r2SCAN + T-matrix and Boltzmann transport gives a Na dopant on a C site in 4H-CSi (P63mc) (4H, C(h) site, q = +3, Na off-site in an interstitial-vacancy-like geometry, no phonon-carrier scattering, n_def = 1e20 cm⁻³, isotropic average) (remark: this method missed its lab check on dopants that give free carriers; the defect's scattering is probably a little low) a κ_lat at room temperature with the defect modeled as a pure force-constant perturbation of 140 W m⁻¹ K⁻¹.

HSE06 (partly with r2SCAN force constants) + T-matrix and Boltzmann transport gives a Zr dopant on a Si site in zinc-blende Ge0.5Si0.5 (F-43m) (ordered cell, q = 0, Zr relaxed off-site, n_def = 1e20 cm⁻³) (remark: the same calculation in r2SCAN missed its lab check; from a small supercell, whose images affect the defect strongly; the real, disordered material conducts heat much less well) a phonon thermal conductivity at room temperature with the defect's mass mismatch but unchanged force constants of 76.6 W m⁻¹ K⁻¹ and a κ_lat at room temperature with the defect modeled as a pure force-constant perturbation of 41.0 W m⁻¹ K⁻¹.

r2SCAN + T-matrix and Boltzmann transport gives a Sb dopant on an As site in B3 AlAs (uncharged defects, concentration 1×10^20 cm^-3) (remark: this method missed its lab check) a κ_L (300 K, boundary MFP 20 nm) of 7.90 W m⁻¹ K⁻¹, a κ_L (300 K, boundary MFP 100 nm) of 18.0 W m⁻¹ K⁻¹ and a κ_L (300 K, boundary MFP 1000 nm) of 34.6 W m⁻¹ K⁻¹.

r2SCAN + T-matrix and Boltzmann transport gives a Fe dopant on a Hf site in monoclinic HfO2 (P21/c) (charge state -1, 5 unpaired electrons, free-carrier scattering neglected, defect concentration 1 × 10²⁰ cm⁻³, directionally averaged) (remark: this method missed its lab check on dopants that give free carriers; the defect's scattering is probably a little low; leaves out scattering by the defect's spin or reorientation; the host's anharmonic force constants fit less well than usual) a κ_L (300 K, boundary MFP 20 nm) of 5.00 W m⁻¹ K⁻¹, a κ_L (300 K, boundary MFP 100 nm) of 7.55 W m⁻¹ K⁻¹ and a κ_L (300 K, boundary MFP 1000 nm) of 10.3 W m⁻¹ K⁻¹.

HSE06 (partly with r2SCAN force constants) + T-matrix and Boltzmann transport gives Mn on C's site in C (Fd-3m) (charge +1, 2 unpaired electrons, no free-carrier scattering) (remark: the same calculation in r2SCAN missed its lab check on dopants that give free carriers; leaves out scattering by the defect's spin or reorientation; from a small supercell, whose images affect the defect strongly) a lattice contribution to the thermal conductivity at room temperature with 1 × 10¹⁷ defects per cm³ of 2590 W m⁻¹ K⁻¹, a lattice thermal conductivity at room temperature for a defect concentration of 1 × 10¹⁸ cm⁻³ of 2430 W m⁻¹ K⁻¹, a lattice thermal conductivity at room temperature for a defect concentration of 1 × 10¹⁹ cm⁻³ of 1710 W m⁻¹ K⁻¹ and a k_ph (300 K, defect conc. 1e20 cm⁻³) of 631 W m⁻¹ K⁻¹.

HSE06 (partly with r2SCAN force constants) + T-matrix and Boltzmann transport gives a P dopant on an O site in MgO (Fm-3m) (1 × 10²⁰ cm⁻³ neutral defects, each with 1 unpaired spin) (remark: the same calculation in r2SCAN missed its lab check; leaves out scattering by the defect's spin or reorientation; the change in the bonds probably reaches beyond the atoms calculated) a κ_L (300 K, boundary MFP 20 nm) of 14.4 W m⁻¹ K⁻¹, a κ_L (300 K, boundary MFP 100 nm) of 21.0 W m⁻¹ K⁻¹ and a κ_L (300 K, boundary MFP 1000 nm) of 27.5 W m⁻¹ K⁻¹.

r2SCAN + T-matrix and Boltzmann transport gives a Ce dopant on an Al site in corundum (Al2O3) (+1 charge state, 1 × 10²⁰ defects per cm³, excluding scattering by free carriers, isotropic average) (remark: this method missed its lab check on dopants that give free carriers; the defect's scattering is probably a little low; may not be converged in the phonon mesh) a κ_lat at room temperature with the defect modeled as a pure force-constant perturbation of 30.5 W m⁻¹ K⁻¹.

HSE06 (partly with r2SCAN force constants) + T-matrix and Boltzmann transport gives a Co dopant on an Al site in B3 AlP (defect conc. 1E20/cm3, q = -1, 3 unpaired e⁻, excl. free-carrier scattering) (remark: the same calculation in r2SCAN missed its lab check on dopants that give free carriers; the defect's scattering is probably a little low; leaves out scattering by the defect's spin or reorientation) a κ_lat at room temperature with the defect modeled as a pure force-constant perturbation of 91.5 W m⁻¹ K⁻¹.

HSE06 (partly with r2SCAN force constants) + T-matrix and Boltzmann transport gives a Cl dopant on a P site in c-BP (q = +2, n_def = 1 × 10²⁰ cm⁻³, no scattering by free carriers) (remark: the same calculation in r2SCAN missed its lab check on dopants that give free carriers; from a small supercell, whose images affect the defect strongly) a phonon thermal conductivity at room temperature with the defect's mass mismatch but unchanged force constants of 515 W m⁻¹ K⁻¹ and a κ_lat at room temperature with the defect modeled as a pure force-constant perturbation of 193 W m⁻¹ K⁻¹.

PBEsol (partly with r2SCAN force constants) + T-matrix and Boltzmann transport gives P on Ga's site in alpha-Ga2O3 (R-3c) (charge +2, no free-carrier scattering, 1e20 defects/cm³, averaged over directions) (remark: the same calculation in r2SCAN missed its lab check on dopants that give free carriers; the defect's scattering is probably a little low) a κ_lat at room temperature with the defect modeled as a pure force-constant perturbation of 14.1 W m⁻¹ K⁻¹.

r2SCAN + T-matrix and Boltzmann transport predicts that a S dopant on an As site in cubic AsB (F-43m) (q = +1, n_def = 1 × 10²⁰ cm⁻³, no scattering by free carriers) (remark: this method missed its lab check on dopants that give free carriers) has a κ_L (300 K, boundary MFP 20 nm) of 20.4 W m⁻¹ K⁻¹, a κ_L (300 K, boundary MFP 100 nm) of 62.8 W m⁻¹ K⁻¹ and a κ_L (300 K, boundary MFP 1000 nm) of 156 W m⁻¹ K⁻¹.

PBEsol (partly with r2SCAN force constants) + T-matrix and Boltzmann transport gives F on O's site in rutile SnO2 (P42/mnm) (charge +1, no free-carrier scattering, 1e20 defects/cm³) (remark: the same calculation in r2SCAN missed its lab check on dopants that give free carriers; the defect's scattering is probably a little low) a phonon thermal conductivity normal to the c-axis at room temperature of 30.6 W m⁻¹ K⁻¹ and a κ_ph(300 K) along c of 44.5 W m⁻¹ K⁻¹.

PBEsol (partly with r2SCAN force constants) + T-matrix and Boltzmann transport predicts that a F dopant on a N site in c-BN (uncharged defects, concentration 1×10^20 cm^-3) (remark: the same calculation in r2SCAN missed its lab check; from a small supercell, whose images affect the defect strongly; rough, as a distortion around the defect is nearly unstable) has a κ_L (300 K, boundary MFP 20 nm) of 56.9 W m⁻¹ K⁻¹, a κ_L (300 K, boundary MFP 100 nm) of 139 W m⁻¹ K⁻¹ and a κ_L (300 K, boundary MFP 1000 nm) of 252 W m⁻¹ K⁻¹.

PBEsol (partly with r2SCAN force constants) + T-matrix and Boltzmann transport gives a Hf dopant on a Ga site in GaInO4Zn (R3m) (ordered host, defect charge +1, carrier scattering of phonons omitted, direction-averaged) (remark: the same calculation in r2SCAN missed its lab check on dopants that give free carriers; the defect's scattering is probably a little low; the real, disordered material conducts heat much less well) a lattice contribution to the thermal conductivity at room temperature with 1 × 10¹⁷ defects per cm³ of 23.2 W m⁻¹ K⁻¹, a lattice thermal conductivity at room temperature for a defect concentration of 1 × 10¹⁸ cm⁻³ of 23.2 W m⁻¹ K⁻¹, a lattice thermal conductivity at room temperature for a defect concentration of 1 × 10¹⁹ cm⁻³ of 22.8 W m⁻¹ K⁻¹, a k_ph (300 K, defect conc. 1e20 cm⁻³) of 19.8 W m⁻¹ K⁻¹ and a phonon heat conductivity for 1 × 10²¹ defects per cubic centimeter at room temperature of 11.9 W m⁻¹ K⁻¹.

PBEsol (partly with r2SCAN force constants) + T-matrix and Boltzmann transport gives an As dopant on a Ga site in zinc-blende GaP (uncharged defects, concentration 1×10^20 cm^-3) (remark: the same calculation in r2SCAN missed its lab check; from a small supercell, whose images affect the defect strongly; the force constants are rough) a κ_L (300 K, boundary MFP 20 nm) of 5.93 W m⁻¹ K⁻¹, a κ_L (300 K, boundary MFP 100 nm) of 11.2 W m⁻¹ K⁻¹ and a κ_L (300 K, boundary MFP 1000 nm) of 17.1 W m⁻¹ K⁻¹.

r2SCAN + T-matrix and Boltzmann transport predicts that interstitial Zn in cubic In2O3 (q = +2, n_def = 1 × 10²⁰ cm⁻³, no scattering by free carriers) (remark: this method missed its lab check on dopants that give free carriers; the defect's scattering is probably a little low) has a κ_L (300 K, boundary MFP 20 nm) of 3.03 W m⁻¹ K⁻¹, a κ_L (300 K, boundary MFP 100 nm) of 4.40 W m⁻¹ K⁻¹ and a κ_L (300 K, boundary MFP 1000 nm) of 6.87 W m⁻¹ K⁻¹.

r2SCAN + T-matrix and Boltzmann transport predicts that a Cl dopant on a P site in ZB InP (charge state +2, free-carrier scattering neglected) (remark: this method missed its lab check on dopants that give free carriers; the defect's scattering is probably a little low) has a lattice contribution to the thermal conductivity at room temperature with 1 × 10¹⁷ defects per cm³ of 63.6 W m⁻¹ K⁻¹, a lattice thermal conductivity at room temperature for a defect concentration of 1 × 10¹⁸ cm⁻³ of 59.1 W m⁻¹ K⁻¹, a lattice thermal conductivity at room temperature for a defect concentration of 1 × 10¹⁹ cm⁻³ of 41.4 W m⁻¹ K⁻¹, a k_ph (300 K, defect conc. 1e20 cm⁻³) of 20.4 W m⁻¹ K⁻¹ and a phonon heat conductivity for 1 × 10²¹ defects per cubic centimeter at room temperature of 8.94 W m⁻¹ K⁻¹.

PBEsol (partly with r2SCAN force constants) + T-matrix and Boltzmann transport predicts that a Fe dopant on a Ga site in wurtzite GaN (charge state +1, 4 unpaired electrons, free-carrier scattering neglected, defect concentration 1 × 10²⁰ cm⁻³, directionally averaged) (remark: the same calculation in r2SCAN missed its lab check on dopants that give free carriers; leaves out scattering by the defect's spin or reorientation; from a small supercell, whose images affect the defect strongly; sensitive to a small gap between the defect's levels) has a phonon thermal conductivity at room temperature with the defect's mass mismatch but unchanged force constants of 208 W m⁻¹ K⁻¹.

PBEsol (partly with r2SCAN force constants) + T-matrix and Boltzmann transport gives a substitutional S atom in Ge-I (uncharged defects, concentration 1×10^20 cm^-3) (remark: the same calculation in r2SCAN missed its lab check; rough, as its electronic state depends on the k-points; the host's gap nearly or wholly closes in this functional; the force constants are rough) a κ_L (300 K, boundary MFP 20 nm) of 5.94 W m⁻¹ K⁻¹, a κ_L (300 K, boundary MFP 100 nm) of 10.8 W m⁻¹ K⁻¹ and a κ_L (300 K, boundary MFP 1000 nm) of 17.3 W m⁻¹ K⁻¹.

HSE06 (partly with r2SCAN force constants) + T-matrix and Boltzmann transport gives a Ga dopant on a Si site in β-N4Si3 (-1 charge state, 1 × 10²⁰ defects per cm³, excluding scattering by free carriers, isotropic average) (remark: the same calculation in r2SCAN missed its lab check on dopants that give free carriers; this method makes the pure crystal's conductivity far too high) a phonon thermal conductivity at room temperature with the defect's mass mismatch but unchanged force constants of 127 W m⁻¹ K⁻¹.

PBEsol (partly with r2SCAN force constants) + T-matrix and Boltzmann transport gives a B dopant on a Zr site in monoclinic O2Zr (P21/c) (charge -1, B relaxed off the site, like an interstitial beside a vacancy, no free-carrier scattering, 1e20 defects/cm³, axes a < b < c) (remark: the same calculation in r2SCAN missed its lab check on dopants that give free carriers; the defect's scattering is probably a little low; the host's anharmonic force constants fit less well than usual) a lattice contribution to the thermal conductivity parallel to a at room temperature of 8.14 W m⁻¹ K⁻¹, a lattice thermal conductivity along the b axis at room temperature of 9.56 W m⁻¹ K⁻¹ and a lattice thermal conductivity perpendicular to the ab plane at room temperature of 7.35 W m⁻¹ K⁻¹.

r2SCAN + T-matrix and Boltzmann transport gives a B dopant on a Be site in alpha-BeO (charge state -1, off-center B, free-carrier scattering neglected, defect concentration 1×10²⁰ cm⁻³, directionally averaged) (remark: this method missed its lab check on dopants that give free carriers; the defect's scattering is probably a little low) a κ_lat at room temperature with the defect modeled as a pure force-constant perturbation of 134 W m⁻¹ K⁻¹.

HSE06 (partly with r2SCAN force constants) + T-matrix and Boltzmann transport gives Si on Ga's site in zinc-blende GaSb (F-43m) (charge +1, no free-carrier scattering, 1e20 defects/cm³) (remark: the same calculation in r2SCAN missed its lab check on dopants that give free carriers; the defect's scattering is probably a little low) a κ_lat at room temperature with the defect modeled as a pure force-constant perturbation of 37.5 W m⁻¹ K⁻¹.

HSE06 (partly with r2SCAN force constants) + T-matrix and Boltzmann transport gives a Sb dopant on an Al site in wurtzite AlN (direction-averaged, defect charge -2, carrier-phonon scattering not included) (remark: the same calculation in r2SCAN missed its lab check on dopants that give free carriers; the defect's scattering is probably a little low; from a small supercell, whose images affect the defect strongly) a lattice contribution to the thermal conductivity at room temperature with 1 × 10¹⁷ defects per cm³ of 337 W m⁻¹ K⁻¹, a lattice thermal conductivity at room temperature for a defect concentration of 1 × 10¹⁸ cm⁻³ of 312 W m⁻¹ K⁻¹, a lattice thermal conductivity at room temperature for a defect concentration of 1 × 10¹⁹ cm⁻³ of 214 W m⁻¹ K⁻¹ and a k_ph (300 K, defect conc. 1e20 cm⁻³) of 80.8 W m⁻¹ K⁻¹.

HSE06 (partly with r2SCAN force constants) + T-matrix and Boltzmann transport gives an O dopant on an As site in zinc-blende AsGa (F-43m) (charge state -1, off-center O, free-carrier scattering neglected, defect concentration 1×10²⁰ cm⁻³) (remark: the same calculation in r2SCAN missed its lab check on dopants that give free carriers; the defect's scattering is probably a little low; from a small supercell, whose images affect the defect strongly) a κ_L (300 K, boundary MFP 20 nm) of 4.93 W m⁻¹ K⁻¹, a κ_L (300 K, boundary MFP 100 nm) of 8.25 W m⁻¹ K⁻¹ and a κ_L (300 K, boundary MFP 1000 nm) of 11.2 W m⁻¹ K⁻¹.

r2SCAN + T-matrix and Boltzmann transport gives B on Zn's site in wurtzite ZnO (P63mc) (charge +1, no free-carrier scattering, 1e20 defects/cm³, averaged over directions) (remark: this method missed its lab check on dopants that give free carriers) a phonon thermal conductivity at room temperature with the defect's mass mismatch but unchanged force constants of 42.6 W m⁻¹ K⁻¹.